Calculated properties

Rb8In27Sb19 in R3, temperature: 150
functional: Boltzmann equation in r²SCAN+rVV10
average lattice thermal conductivity at 150 K from the Boltzmann transport equation with r2SCAN: 0.73 W/m·K
lattice thermal conductivity along the least conductive direction at 150 K (BTE, r2SCAN): 0.71 W/m·K
lattice thermal conductivity anisotropy ratio κ_max/κ_min at 150 K (BTE, r2SCAN): 1.07
average frequency-normalised phonon linewidth at 150 K (Boltzmann transport, r2SCAN): 1.88 %
fraction of the phonon thermal conductivity carried by interband tunneling at 150 K (r2SCAN BTE): 16.98 %